Calculated properties

r2SCAN molecular dynamics gives the recoil ejection of GeBr from the surface of pristine Ge(100) in the p(2×2) buckled-dimer reconstruction after an uptake of 0.8 HBr nm⁻² (1.28 nm² cell, 0 K, one simulation of a 7.327 eV kick along the outward normal to the whole GeBr unit, which is anchored by 3 Ge-Ge bonds and whose Ge sits 2.23 Å below the top atom) a maximum magnitude of the restoring force acting on the outgoing GeBr of 3.22 eV/Å, a distance risen by the GeBr when the restoring force peaks of 0.970 Å, an emission angle θ with respect to the surface normal as the GeBr comes clear of 31 °, a lateral kinetic energy of GeBr as it clears the surface of 0.25 eV, a rovibrational kinetic energy of GeBr as it clears the surface of 0.55 eV and a slab KE as the GeBr fragment clears the surface of 0.40 eV.